Calculated properties

1. Ga₃Mo₄Se₁₁ (P321): r2SCAN+rVV10 with the gap of HSE06, with independent particles highest principal refractive index n_max (1550 nm) 3.45
2. CdI2-type germanium disulphide: r2SCAN with the gap of HSE06, with independent particles highest principal refractive index n_max (1550 nm) 2.97